{"formula": "the reaction Al(CH3)Cl2* → AlCl2* + CH3* on W(110)", "xc": "harmonic transition-state theory on RPBE//rev-vdW-DF2", "remark": "no saddle, as the path falls straight to the products", "log10(k1/s⁻¹), forward step, T = 200 °C": 7.9, "log10(k1/s⁻¹), forward step, T = 300 °C": 8.6, "log10(k1/s⁻¹), forward step, T = 400 °C": 9.1, "log₁₀ of the surface reaction probability per collision from the gas phase at 300 °C": 0.0}
{"formula": "the reaction Ru(chd)(CO)3* → Ru(cyclo[CH2CHCHCHCHCH])(CO)3* + H* on Ru(10-15)", "case": "chd: 1,3-cyclohexadiene", "xc": "harmonic transition-state theory on RPBE//rev-vdW-DF2", "remark": "the barrier may be far too high, as the path may not begin at the reactant's lowest pose; it probably has a faster way to split", "log10(k1/s⁻¹), forward step, T = 200 °C": 3.2, "log10(k1/s⁻¹), forward step, T = 300 °C": 5.1, "log10(k1/s⁻¹), forward step, T = 400 °C": 6.4, "log10 kb (s⁻¹ per site, unit coverages) at 300 °C": -4.8, "log₁₀ of the surface reaction probability per collision from the gas phase at 300 °C": -3.9}